Simulation summary

Compound & Method & Shortest Mo–N bond length between adsorbate and surface [angstrom] & Nearest-neighbor distance from adsorbate Mo to surface Mo [angstrom] & Shortest C–Mo bond length between adsorbate and surface [angstrom] & Shortest O–Mo bond length between adsorbate and surface [angstrom] & Shortest N–Mo bond length between adsorbate and surface [angstrom] & Mo–C bond length in the adsorbate [angstrom] \\
\hline
Mo(NH)(CO)/β-Mo2N(001) (mixed Mo/N termination) & rev-vdW-DF2 & 2.01 & 2.50 & 2.31 & 2.21 & 2.19 & 2.02 \\